With harmonic transition-state theory on RPBE//rev-vdW-DF2, we obtain for CH2CH* + O* → CH2C* + OH* on Ru(10-11) a log10 k_fwd (s⁻¹ per site, unit coverages) at 200 °C of 2.6, a log10 k_fwd (s⁻¹ per site, unit coverages) at 300 °C of 4.5, a log10 k_fwd (s⁻¹ per site, unit coverages) at 400 °C of 5.9 and a log10 of the reverse rate coefficient in s⁻¹ per surface site at 300 °C, for unit coverages of the reacting species of 4.7.
Calculations on the reaction Si2H6* → 2 SiH3* on Mo(110) precovered with 10.7 O per nm² (1.12 nm² cell) with harmonic transition-state theory on optB88-vdW//rev-vdW-DF2 (remark: the same calculation in rev-vdW-DF2 missed its lab check on clean surfaces' barriers; the layer rearranges into a higher form than its reference, and a lower one may exist; an adsorbate has partly split; an adsorbed state may be short-lived; it may split as it lands; the layer has a lower arrangement that the search missed) yield a log10 kf(200 °C) in s⁻¹ of 7.0, a log10 kf(300 °C) in s⁻¹ of 8.1 and a log10 kf(400 °C) in s⁻¹ of 8.8.